BeCd2SeTe2(010) slab in Imm2, 4.3 Å thick by DFT-PBEsol => ionization energy 4.89 eV
Sc5Ga2Sn in Fmmm, Pb substituting for Sn, 1 in 4 by N12 => density of states within about 0.4 eV of the Fermi level 1.161 states/eV per atom